According to HSE, Hf on Al's site next to interstitial N in wurtzite AlN (P63mc) (charge +1, spin 1/2, about C1 symmetry, nucleus: Al with 4 N at 1.85 to 1.87 Å, 2.75 Å from the atom with the most spin) (remark: the isotropic part lacks core polarization) has a smallest-magnitude principal component of A(²⁷Al) of 49.7 MHz, an aluminum-27 A-tensor principal value ranked second by magnitude of 49.9 MHz and a largest-magnitude principal component of A(²⁷Al) of 71.6 MHz. At the r²SCAN level, a Si vacancy near the interface of SiO2 on Si(111) (1.5 Å into the Si from interface 2, at a site bonded to 4 Si) (remark: one site in one model; the defect moves or rebonds away from this site; includes a wider rearrangement of the stack; the same calculation in HSE06 missed its lab check) shows an effective Hubbard correlation energy U of the defect at charge +1 of 0.39 eV. According to r²SCAN+rVV10, the band of the skeletal bend at Ni bonded to three C and three Rh (mixed with the skeletal bend at C bonded to Ni and O; Rh-C stretch of C bonded to Ni, O and Rh; one mode per cell) at the reacting site after the step Ni(CO)4 → Ni(CO)3* + CO* on clean Rh(111) (1.0 nm² supercell) (remark: the product may have lower forms) has a portion of the band attributable to the stated motion of 35 %. According to LDA on PBEsol geometries, random substitution of aluminum by gallium in aluminum (Fm-3m) (concentration of 5.8 per 100 host sites) has a density of states at the Fermi level of 0.40 states/(eV atom). According to ωB97M-V/SMD//B3LYP-D4 with no outer waters, the aqueous conversion of [Co(C3H2O4)(OH)(H2O)3] (octahedral, singlet, ligand bound by 2 carboxyl O) to [Co(C3H2O4)(OH)(H2O)4] (octahedral, singlet, ligand bound by 1 carboxyl O) (balanced by liquid water; ligand, in any protonation state: malonate) (remark: not checked against measurements) has a standard Gibbs free energy change at 25 °C of 32.6 kJ/mol. At the LDA on rescaled PBEsol geometries level, the loosely packed step along the [11-2] direction on the (111) facet of cobalt disilicide (structure: fluorite (C1), reconstruction: none, terrace termination: full Si-Co-Si layer, step height: one layer, vicinal surface: (597), terrace width: 13.2 Å, edge termination: third lowest in PBEsol energy at mid-range μ, least coordinated atom: Co (CN 4), Si deficiency relative to bulk and terraces: 1 per period) (remark: the same calculation in r2SCAN+rVV10 missed its lab check) shows a step formation energy per period at chemical potentials midway between the elemental limits of 2354 meV, a formation energy per unit length of step edge (chemical potentials centered between the pure-element bounds) of 363.6 meV/Å, an E<sub>step</sub> per period (Co-rich, μ_Co = μ of pure Co) of 1892 meV and an E<sub>step</sub> per period (Si-rich, μ_Si = μ of pure Si) of 2816 meV. At the optB88-vdW on rev-vdW-DF2 geometries level, an ordered monolayer of the amine C18H39N (R-NH2 → RNH2*, R = octadecyl) on bare tetragonal SrTiO3(001), TiO2-ended (molecules packed at 3.3 per nm², 1 to a cell) (remark: not checked against measurements) shows an average reaction energy per adsorbate (uncoated surface and gas as reference, negative = favourable) of -3.30 eV. At the HSE06 ΔSCF level, a Si atom (bonded to 1 F at 1.64 Å and 4 O at 1.68 to 1.74 Å; bonded to the added F; 2.4 Å into the amorphous SiO2 from the interface at the Si face (0001) of 4H-SiC) at a regular C-C bond with added F (charge -1; 0.2 Å into the 4H-SiC from the interface at the Si face (0001) of 4H-SiC) in a stack of SiO<sub>2</sub> on 4H-SiC(0001) and (000-1) (model 4) (remark: atoms' shifts narrowly missed their lab check; one small model of the interface; the passivant doesn't stay bonded at the defect; the frozen core made Si's shifts 12% too large in test molecules; includes this model's interface dipole) shows a Si 2p BE shift (reference: mean peak position inside defect-free 4H-SiC) of 1.66 eV. At the LAK on r²SCAN geometries level, an O atom (bonded to 2 In and 1 Ga at 1.80 to 2.09 Å) in amorphous InGaZnO_x (In/Ga/Zn molar ratio 3/2/1) (sample 8, generated by quenching, no defect introduced) (remark: such values missed their lab check; a learned potential made the glass) shows an oxygen-17 quadrupolar coupling C_Q of 3.85 MHz. At the ωB97M-V//ωB97X-D3(BJ) level, the gas-phase dissociative electron attachment e⁻ + NbCl5(OMe2) → NbCl4(OMe2) + Cl⁻ (remark: not checked against measurements) shows a thermodynamic energy threshold E<sub>thr</sub> at 0 K of -0.89 eV. According to TASK on r²SCAN geometries, InP (F-43m) with F on 3.12% of the P sites (6.1×10²⁰ cm⁻³) (periodic array of neutral dopants, at the undoped r2SCAN+rVV10 lattice, site symmetry mm2, no spin-orbit coupling) (remark: not checked against measurements; another form is close in energy, and other methods may prefer it) has a shift caused by doping in the lowest of the levels split from the top of the valence band of -0.103 eV, a weight of the lowest split VBM level in the spectral function of 58 %, a shift of the second-lowest VBM sublevel (doped − undoped) of 0.031 eV and a Bloch spectral weight of the second level of the split VBM in order of increasing energy of 29 %. At the harmonic transition-state theory on optB88-vdW//rev-vdW-DF2 level, the reaction HCl* → Cl* + H* on Mo(110) precovered with 8.0 Cl per nm² (1.12 nm² cell) (remark: the same calculation in rev-vdW-DF2 missed its lab check on clean surfaces' barriers; an adsorbed state may be short-lived; the layer rearranges into a higher form than its reference, and a lower one may exist; the saddle is mainly another motion than the bond's breaking) shows a log10 of the forward rate constant in s⁻¹ at 200 °C of 7.5, a log10 of the forward rate constant in s⁻¹ at 300 °C of 8.2 and a log10 of the forward rate constant in s⁻¹ at 400 °C of 8.7.